Q: What does r2SCAN+rVV10 with HSE06 band edges give for the R3̄c NdAlO₃(112̄0)/F4̄3m ZnTe(110) heterojunction (remark: 4f levels left out)?
A: The valence offset (film less substrate) is -3.16 eV and the conduction offset (film less substrate) is 0.482 eV.

Q: What does r2SCAN+rVV10 give for R3̄m Bi₂Se₃(0001) with a R3̄m PtCoO₂(0001) overlayer (remark: this method failed a lab check: work of separation)?
A: The work of separation is 2.43 J/m².

Q: What does r2SCAN+rVV10 give for I4̄2m Cu₂ZnGeSe₄(103) with a P4₂/mnm TaO₂(100) overlayer?
A: The shortest distance across is 2.38 Å and the interface dipole is -0.0424 eV.

Q: What does r2SCAN+rVV10 with HSE06 band edges give for F4̄3m InSb(100) with a Fm3̄m Ag(100) overlayer (remark: this method failed a lab check: a barrier's change between two metals on one substrate)?
A: The hole barrier is 0.0679 eV.

Q: What does r2SCAN+rVV10 give for I4̄2d MgGeP₂(001) with a P4/mmm TiAlN₂(001) [rock salt (100)] overlayer?
A: The shortest distance across is 2.47 Å.

Task: estimate the r2SCAN+rVV10 result for Pmc2₁ AlGaN₂(010) [wurtzite (10-10)] with a Fm3̄m ZrN(100) overlayer (remark: this method failed a lab check: work of separation).
Answer: work of separation 1.85 J/m²

Task: estimate the r2SCAN+rVV10 result for Fd3̄m Si(100) with a Fm3̄m Cs₂TeCl₆(100) overlayer, fit 4.
Answer: work of separation 0.641 J/m², shortest distance across 2.10 Å and interface dipole -0.837 eV

Q: What does DFT-r2SCAN give for Hf₃Co₂Zn₃ [Cmcm]?
A: The shear modulus is 42 GPa and the Young's modulus is 114 GPa.